At the r2SCAN+rVV10 level, cubic NdS(100) on cubic IrP$_{3}$(100) (remark: this method failed a lab check: work of separation) shows a work of separation of 2.07 J/m².

According to r2SCAN+rVV10 with HSE06 band edges, a trigonal Pr$_{2}$O$_{2}$S(0001)/hexagonal MoSe$_{2}$(0001) stack (remark: 4f levels left out) has a valence offset (film less substrate) of -0.496 eV and a conduction offset (film less substrate) of 1.98 eV.

At the r2SCAN+rVV10 level, an InOCl/CdI$_{2}$ van der Waals heterostructure shows a binding energy of 8.31 meV/Å², a spacing of 3.56 Å and an interface dipole of -0.0115 eV.

At the r2SCAN+rVV10 level, orthorhombic ZrGe(110) on orthorhombic ZrGeTe$_{4}$(010) (remark: this method failed a lab check: work of separation) shows a work of separation of 0.828 J/m².

According to r2SCAN+rVV10, Pnma ThS2(100) on Fm-3m MgO(100) has a work of separation of 0.349 J/m², a shortest distance across of 2.89 Å and an interface dipole of 0.340 eV.

According to r2SCAN+rVV10, tetragonal Tb$_{2}$O$_{2}$Te(103) on cubic InP(110) has a work of separation of 0.877 J/m², a shortest distance across of 2.28 Å and an interface dipole of -0.994 eV.

According to r2SCAN+rVV10, cubic CoAl(110) on cubic Cu$_{3}$NbSe$_{4}$(110) (remark: this method failed a lab check: work of separation) has a work of separation of 1.28 J/m².

At the r2SCAN+rVV10 level, monoclinic Ga$_{2}$Se$_{3}$(010) on cubic ScNiSb(110), lattice match 2 shows a work of separation of 1.35 J/m², a shortest distance across of 2.24 Å and an interface dipole of 0.705 eV.

At the r2SCAN+rVV10 with HSE06 band edges level, HfSe3 on InSe (remark: this method failed a lab check: barrier for holes) shows a hole barrier from the lower sheet into the upper of -0.783 eV.

At the r2SCAN+rVV10 level, trigonal Pr$_{2}$O$_{3}$(01-11) on hexagonal MoSe$_{2}$(0001), lattice match 2 shows a work of separation of 0.395 J/m², a shortest distance across of 2.77 Å and an interface dipole of -0.195 eV.

According to r2SCAN+rVV10 with HSE06 band edges, CuAu(101) deposited on CaWO$_{4}$(001) (scheelite type) has an electron barrier of 1.45 eV.

At the r2SCAN+rVV10 with HSE06 band edges level, 1L-GeS/Cu(111) (remark: this method failed a lab check: a barrier's change between two contacts, against spectra) shows an electron barrier of 0.980 eV and a hole barrier of 1.42 eV.

At the r2SCAN+rVV10 with HSE06 band edges level, a cubic NiSi$_{2}$(110) contact to tetragonal WO$_{3}$(001) (remark: this method failed a lab check: a barrier's change between two metals on one substrate) shows an electron barrier of -0.831 eV and a hole barrier of 2.50 eV.

According to r2SCAN+rVV10 with HSE06 band edges, a cubic Mo(100) contact to tetragonal Na$_{4}$OI$_{2}$(001) (remark: this method failed a lab check: a barrier's change between two metals on one substrate) has an electron barrier of 0.742 eV and a hole barrier of 2.98 eV.

At the r2SCAN+rVV10 level, cubic NdZn(110) on cubic Cu(100), lattice match 4 shows a work of separation of 2.62 J/m², a shortest distance across of 2.47 Å and a contact potential of -1.12 eV.

At the r2SCAN+rVV10 with HSE06 band edges level, an orthorhombic Ni$_{2}$Si(100) contact to rhombohedral YOF(01-12) (remark: this method failed a lab check: a barrier's change between two metals on one substrate) shows an electron barrier of 2.56 eV and a hole barrier of 4.09 eV.

According to r2SCAN with HSE06 band edges, PtSi on BP(110) (remark: this method failed a lab check: a barrier's change between two contacts on one III–V crystal; this method failed a lab check: a barrier's change between two nitrides or other such compounds on Si or Ge) has an electron barrier of 1.44 eV and a hole barrier of 0.507 eV.

According to r2SCAN+rVV10, hexagonal Hf$_{5}$Al$_{3}$N(10-10) on cubic BeTe(110) (remark: this method failed a lab check: work of separation) has a work of separation of 1.18 J/m².

At the r2SCAN+rVV10 level, 1L-PbI$_{2}$/Al(111) shows a unrelaxed work of separation of 0.242 J/m², a spacing of 3.65 Å, a work function of the contact of 4.17 eV and a change of vacuum level on adding the sheet of -0.0987 eV.

According to r2SCAN+rVV10, orthorhombic LaRh(010) on orthorhombic SrRuO$_{3}$(101), lattice match 2 has a work of separation of 4.36 J/m², a shortest distance across of 2.43 Å and a contact potential of -2.04 eV.

According to r2SCAN+rVV10, cubic TiN(100) on orthorhombic P(010) has a shortest distance across of 2.76 Å and an interface dipole of -1.56 eV.

According to r2SCAN+rVV10, cubic CoSi$_{2}$(111) on cubic Mo(111) has a work of separation of 3.94 J/m², a shortest distance across of 2.32 Å and a contact potential of 1.15 eV.

At the r2SCAN+rVV10 with HSE06 band edges level, a cubic RbF(100)/tetragonal BaTiO$_{3}$(100) stack shows a valence offset (film less substrate) of -2.60 eV and a conduction offset (film less substrate) of 1.86 eV.

At the r2SCAN+rVV10 with HSE06 band edges level, a hexagonal ZrB$_{2}$(11-20) contact to monoclinic Lu$_{2}$WO$_{6}$(100) (remark: this method failed a lab check: a barrier's change between two metals on one substrate) shows an electron barrier of 0.410 eV and a hole barrier of 4.33 eV.

According to HSE, Ge(TeO3)2 (P21/c) has a computed band gap of 5.38 eV.

At the r2SCAN+rVV10 level, orthorhombic SnS(100) on orthorhombic BaH$_{2}$(001), lattice match 2 shows a work of separation of 0.466 J/m², a shortest distance across of 2.01 Å and an interface dipole of 1.47 eV.

At the r2SCAN+rVV10 level, rhombohedral MoB$_{2}$(10-14) on cubic TiC(100) shows a work of separation of 2.96 J/m², a shortest distance across of 1.60 Å and a contact potential of 0.234 eV.

At the r2SCAN+rVV10 level, cubic Cs$_{2}$TeBr$_{6}$(111) on cubic Ge(111) shows a work of separation of 0.784 J/m², a shortest distance across of 2.39 Å and an interface dipole of -0.161 eV.

According to r2SCAN+rVV10, rhombohedral LaCuO$_{3}$(01-12) on hexagonal GaN(11-20) has a shortest distance across of 1.94 Å and an interface dipole of -2.53 eV.

At the HSE06 with spin–orbit coupling level, an Al$_{0.25}$Ga$_{0.75}$As$_{0.6875}$P$_{0.3125}$/GaAs heterostructure, pseudomorphic on AlAs(001) shows an electron barrier from the first layer into the second of -0.324 eV, a hole barrier from the first layer into the second of -0.228 eV, a computed first layer's gap of 1.82 eV and a computed second layer's gap of 1.27 eV.

According to r2SCAN+rVV10, ScSe$_{3}$ (Cmcm) (partner: Ag(001)) has a work of adhesion to Ag(001) by r2SCAN+rVV10 of 0.89 J/m², a wetting ratio with Ag(001) by r2SCAN+rVV10 of 0.35 and an energy of the interface with Ag(001) by r2SCAN+rVV10 of 0.58 J/m².

According to r2SCAN+rVV10 with HSE06 band edges, a trigonal Te(10-10)/cubic CdSe(110) stack has a valence offset (film less substrate) of 0.826 eV and a conduction offset (film less substrate) of -0.153 eV.